DFT results

compound & case & method & remark & result \\
\hline
substrate-free ZrO2 film with a thickness of 2 cation layers, cut parallel to the (010) plane of the polar Pca21 crystal & polar axis along c, clean surfaces & r2SCAN+rVV10 & this method missed its lab check; the film left that phase as it relaxed, and what it became depends on the search & Δd_1,2/d_bulk (cation layers counted from the surface, average of both surfaces) 17.3 % \\
substrate-free Hf0.5Zr0.5O2 film with a thickness of 6 cation layers, cut parallel to the (001) plane of the polar Pca21 crystal & polar axis ∥ c, alternating Hf/Zr planes, 2 HF added per face per 26 Å², +/− faces from as-cut P & r2SCAN+rVV10 & not checked against measurements; the film left that phase as it relaxed, and what it became depends on the search & cation interlayer relaxation Δd_1,2 vs. bulk (counted from the P+ surface) 10.5 %; cation interlayer relaxation Δd_2,3 vs. bulk (counted from the P+ surface) -7.9 %; cation interlayer relaxation Δd_3,4 vs. bulk (counted from the P+ surface) 11.3 %; cation interlayer relaxation Δd_4,5 vs. bulk (counted from the P+ surface) -7.8 %; cation interlayer relaxation Δd_5,6 vs. bulk (counted from the P+ surface) 10.5 % \\